Calculated properties

BeTiB [Imma] by phonons alone in r2SCAN, at 300 K => electron λ_mfp (300 K, r2SCAN) 7.6 nm
Be₂TiHfSi₂ [P3̄m1] by phonons alone in r2SCAN, at 300 K => electron λ_mfp (300 K, r2SCAN) 21.6 nm
Ni5SbTe2 [I4/mmm] by phonons alone in r2SCAN, at 300 K => electron λ_mfp (300 K, r2SCAN) 5.3 nm
DyNiSn [Pnma] by phonons alone in r2SCAN, at 300 K => electron λ_mfp (300 K, r2SCAN) 5.5 nm